First-principles data

aqueous [Pt(CH3N5)(OH)4(H2O)] complex, octahedral, singlet, ligand bound by 1 ring N, protonated at ring N; ligand, in any protonation state: 5-aminotetrazolate
functional: B3LYP-D4/C-PCM with no outer waters
highest vibrational wavenumber in the harmonic approximation: 3782 1/cm

aqueous [Ca(H2SiO4)(H2O)6] complex, capped octahedral, singlet, ligand bound by 1 O, protonated at O ×2; ligand, in any protonation state: silicate
functional: B3LYP-D4/C-PCM with no outer waters
highest vibrational wavenumber in the harmonic approximation: 3852 1/cm

aqueous [Sn(C2H7O7P2)(H2O)4]⁺, roughly square pyramidal, singlet, ligand bound by 1 phosphoryl O, protonated at alcohol O and phosphoryl O ×3; ligand, in any protonation state: 1-hydroxyethane-1,1-diphosphonate
functional: B3LYP-D4/C-PCM with no outer waters
highest vibrational wavenumber in the harmonic approximation: 3837 1/cm

aqueous [VO(C2H4NO2)(H2O)3]⁺, distorted octahedral, doublet, ligand bound by 1 amine N and 1 carboxyl O; ligand, in any protonation state: glycinate
functional: B3LYP-D4/C-PCM with no outer waters
highest vibrational wavenumber in the harmonic approximation: 3828 1/cm